Calculated properties

Calculations on Sb2CuCS2 (P3m1) with HSE06 yield a lowest zone-centre optic mode frequency (negative when imaginary) of -43.52 cm⁻¹.
Calculations on Hg2GaAlCl4 (Cm) with PBEsol yield a CBM effective mass of 0.56 m₀.
With optB88-vdW, we obtain for Ge4Si7C (Pm) a density of states N(E) averaged over approximately E_F ± 0.4 eV of 0.066 states/eV per atom.
With r²SCAN, we obtain for Ta2CoMo6 (C2/m) a density ρ of 11.70 g/cc, a nearest-neighbor distance averaged over all atoms of 2.696 angstrom, an a of 13.15 angstrom, a cell length b of 4.464 angstrom, a c lattice constant of 5.189 angstrom and an interaxial angle β in the conventional cell of 111.7 deg.
With HSE06, we obtain for LuPd4 (I4/m) a mean atomic volume of 16.6 Å^3/atom.
With r²SCAN, we obtain for LiHgSeH (R-3m) a heat of formation of -0.36 eV/atom.
Calculations on Zn2GaIn (Pmma) with optB88-vdW (remark: doubtful: it includes the strain energy of another functional's geometry) yield a heat of formation of 0.10 eV/atom.
Calculations on Nb6Cr2Sn (Imm2) with r²SCAN yield a R(589 nm) of 60.63 %, a real part of the complex refractive index at 589 nm of 3.561, an extinction coefficient κ (λ = 589 nm) of 3.921, a real part of the complex refractive index at 193 nm of 1.156 and an extinction coefficient κ (λ = 193 nm) of 2.843.
Calculations on InAl2Sb3 (Imm2) (+1.5% shear strain between [010] and [100]) with MACE-MPA-0 (machine-learned potential) yield a strain energy of 0.306 meV atom⁻¹ and a σ_shear of 0.206 GPa.
With HSE06, we obtain for AgCdPS4 (I-4) a CBM effective mass of 0.28 m₀.
Calculations on Ag2InBi2 (P21/m) with rMS-RPBEl (remark: doubtful) yield a density of states N(E) averaged over approximately E_F ± 0.2 eV of 0.425 states/eV per atom.
Calculations on SnIBr2 (C2/m) (-2% biaxial strain parallel to (001)) with HSE06+D3 yield a mean atomic volume of 45.3 Å^3/atom.
With SevenNet-0+D3(BJ) (machine-learned potential), we obtain for GaAlSTeSe (P1) (-1.5% biaxial strain in the (100) plane) a strain energy of 2.913 meV atom⁻¹ and a direction-averaged in-plane stress σ_ip (positive for tension) of -1.275 GPa.
With PBEsol, we obtain for C6H15N3O7 (P21) (at 1.5 GPa) a calculated E_g (direct) of 3.762 eV.
Calculations on Heusler NbRu2Al with PBEsol yield a heat of formation of -0.63 eV/atom.
Calculations on Ca2ZnSn (Fm-3m) with PBEsol yield a mean atomic volume of 25.6 Å^3/atom.